| crystal | space group | case | theory | formation energy per atom [eV atom⁻¹] | experiment |
|---|---|---|---|---|---|
| Na2NiF6 | P321 | - | HSE06 | -2.27 | - |
| tetragonal Cs2NbOF5 | I4mm | - | r²SCAN+rVV10 | -3.29 | - |
| Lu2CoSi3 | P6/mmm | - | r2SCAN | -0.72 | - |
| tetragonal ordered Hg0.5Cd0.5Se | I-42d | - | PBE | -0.42 | - |
| cubic intermetallic LiLuPtIn | F-43m | - | PBEsol | -0.78 | - |
| orthorhombic tungsten osmium boride WOsB | Fddd | NSP calculation | r2SCAN | -0.09 | - |
| Tm2WO6 | P312 | - | PBE | -2.99 | - |
| FeMoO3 | Pnma | - | r²SCAN+U | -1.75 | - |
| orthorhombic bismuth iridium sulfide BiIrS3 | Pnma | - | r²SCAN+D4 | -0.49 | - |
| hexagonal intermetallic LaIr5 | P6/mmm | - | PBE | -0.27 | - |
| rhombohedral BaCa(CO3)2 | R-3 | - | r2SCAN | -2.43 | - |
| orthorhombic silver aluminum iodide AgAl2I7 | Fdd2 | NSP calculation | PBE | -0.61 | - |
| Pb2SnS4 | Pbam | - | r2SCAN | -0.59 | - |
| KAlO2 | I-42d | - | HSE06 | -2.65 | KAlO2 (Pbca): formation enthalpy -1141 kJ/mol (298 K) |
| cubic lanthanum gadolinium ruthenium carbide LaGdRu6C2 | Fm-3m | - | r2SCAN | -0.10 | - |
| rhombohedral ordered Mg2.5Cd0.5Bi2 | R3m | - | r2SCAN | -0.24 | - |
| triclinic barium aluminum selenide Ba2Al6Se11 | P1 | - | HSEsol | -1.32 | - |
| hexagonal sodium gold arsenide Na5AuAs2 | P6_3/mmc | - | r2SCAN | -0.57 | - |
| rhombohedral cesium rubidium thallium fluoride CsRbTl2F6 | R3 | - | r2SCAN | -2.43 | - |
| SrAu2Be2 | I4/mmm | - | r2SCAN | -0.28 | - |
| BaAlO(BO3) | P3 | - | r2SCAN | -3.05 | - |
| Cs4NiPtSb4 | C2/m | - | r2SCAN | -0.55 | - |
| monoclinic TcO(SO4) | C2/c | - | r2SCAN | -1.36 | - |
| Ac2ZnTiO6 | Fm-3m | - | r2SCAN | -3.25 | - |
| trigonal sodium scandium fluoride NaScF4 | P3 | - | PBEsol | -3.52 | - |
| tetragonal intermetallic Ti2Mn4Au3 | P4/nmm | - | r2SCAN | -0.34 | - |
| hexagonal iridium platinum boride Ir2Pt2B | P6_3/mmc | - | r2SCAN | -0.11 | - |
| orthorhombic BaNi2GeP | Pnma | NSP calculation | r²SCAN+rVV10 | -0.72 | - |
| SBr2 | Aea2 | - | r²SCAN+D4 | 0.09 | - |
| rock-salt EuSe | Fm-3m | - | PBE | -2.06 | formation enthalpy -2.034 eV/atom |
| orthorhombic strontium gallium sulfide SrGa2S4 | Cccm | - | r²SCAN+rVV10 | -1.37 | - |
| orthorhombic plutonium niobium oxide PuNb2O6 | Pmc2_1 | - | r2SCAN | -3.07 | - |